Simulation summary

Cd2SeS (P-4m2) / MACE-MPA-0 (machine-learned potential) / atomic volume 28.2 Å^3/atom